Simulation summary

- intergranular aluminum diffusion along the Σ3(112)[1-10] symmetrical tilt boundary in fcc copper: r2SCAN (remark: this method missed its lab check) segregation energy from its most stable site in bulk Cu (negative if bound) -0.09 eV
- Ga diffusion along the coincidence-site-lattice interface between Cu(111) and β-Si₃N₄(0001), 9:1 heterointerface supercell, azimuthal angle 0°, misfit strain of -0.3% and -0.3% accommodated in Si₃N₄: r2SCAN (remark: this method missed its lab check; an idealized interface) segregation energy from its most stable site in bulk Cu (negative if bound) -0.15 eV
- C interface diffusion at the Cu(111) ∥ Ti(0001) CSL interface, domain matching at 4:3 surface unit cells, 30° twist, Ti carrying strains of -0.6% and -0.6%: PBEsol (remark: the same calculation in r2SCAN missed its lab check; an idealized interface; the defect probably lies lower away from the interface) segregation energy from its most stable site in bulk Cu (negative if bound) -2.17 eV